RPBE run on rock-salt RbI [Fm-3m] finished: computed bandgap = 3.87 eV; vs experimental value: band gap 6.3 eV (NaCl structure)